Sc3Ru2Au (P4/mmm) | PBEsol (remark: doubtful) | resistivity from phonons at 300 K (in the basal plane) 9.285 μΩ cm
Ge3Se4O2 (P1), +2.4% biaxial strain in the (010) plane | r2SCAN | lattice constant a 6.090 Å | lattice constant b 5.945 Å | lattice constant c 6.918 Å | density 4.353 g/cm³ | mean distance to the nearest neighbour 2.046 Å | shortest distance from Ge to its first shell of neighbours 1.775 Å
ZnNaKS₂ (#15) | PBEsol | mean electron effective mass 0.27 electron masses
L12 Pd₃Cr, -1% axial strain in the [001] direction | r2SCAN | volume 15 Å³ per atom
Mg₆SeTe₅ (#146), (101̄0)-plane biaxial strain: +2% | HSE06 | lowest optical phonon at the zone centre (negative if imaginary) 44.23 cm⁻¹
nickel gallate (NiGa₂O₄) (#164) | r2SCAN+rVV10 | bulk modulus 119 GPa
Hf4CoPd (P4/mmm) | HSE06 | theoretical band gap 0.0 eV
ScBa₂AsS₆ (#225) | rVV10 | density of states within about 0.4 eV of the Fermi level 0.610 states/eV per atom
Tl₃TeBr (#12), (100)-plane biaxial strain: -3% | SevenNet-l3i5 (machine-learned potential) (remark: without LO-TO splitting) | highest zone-center phonon frequency 102 cm⁻¹
Al₃Co₂ (#164) | MVS | density of states within about 0.2 eV of the Fermi level 0.779 states/eV per atom
Hf₂CN (#194) | r2SCAN | resistivity at 300 K 36 μΩ cm
Ti2MoPt (Fm-3m) | PET-OMAD-S (machine-learned potential) (remark: without LO-TO splitting) | highest zone-center phonon frequency 250 cm⁻¹
Ru₂LaSi₂N (#139), -3% axial strain in the [110] direction | HSE12s | volume 16 Å³ per atom
BiSnO₂Cl (#107) | r2SCAN+rVV10 | mean electron effective mass 0.30 electron masses
ZnMgSSe (#25), (001)-plane biaxial strain: +1% | HSE12 | theoretical smallest direct gap 3.502 eV | energy relative to the unstrained cell 0.748 meV/atom | mean in-plane stress, positive in tension 0.667 GPa
MoYN₃ (#40) | PBEsol | volume 14 Å³ per atom